Q: What does r2SCAN give for Ru-for-Al substitution at the (211) twin boundary in θ-CuAl<sub>2</sub> (solute at its minimum-energy site, area per solute 0.74 nm²)?
A: The d<sub>min</sub>(Ru-Al) at the Ru solute is 2.48 Å, the d<sub>min</sub>(Ru-Cu) at the Ru solute is 2.73 Å, the Ru solute charge from Bader analysis is -2.52 e and the Voronoi cell volume of the Ru solute is 14.9 Å^3.

Task: estimate the r2SCAN result for NiAl (CsCl prototype), Σ5 (310)[001] symmetric tilt GB, Ru on Ni site (solute at its minimum-energy site, area per solute 0.78 nm²).
Answer: d<sub>min</sub>(Ru-Al) at the Ru solute 2.57 Å, d<sub>min</sub>(Ru-Ni) at the Ru solute 2.92 Å, Ru solute charge from Bader analysis -3.29 e and Voronoi cell volume of the Ru solute 13.7 Å^3